First-principles data

A free-standing 2D crystal of ReNbMo2S8 was studied in LDA, where its electron affinity χ equals 4.49 eV. Within SevenNet-0 (machine-learned potential), In2FeO4 (#227) is found to have a longitudinal wave velocity of the polycrystalline aggregate of 5.404 km s⁻¹, a transverse wave speed c_T in a polycrystalline solid of 2.547 km s⁻¹ and a θ_D from the mean sound velocity of 358.8 K. SiGe3O8 (#143) was studied in WC (remark: doubtful: it includes the strain energy of another functional's geometry), where its formation energy equals -1.86 eV/atom. Sb incorporated on the S sublattice (site 2 of 2) in Zr3S2Se4 (#146) (1 in 8) was studied in r2SCAN+D3(BJ)-ATM (remark: doubtful), where its substitution energy equals 3.36 eV.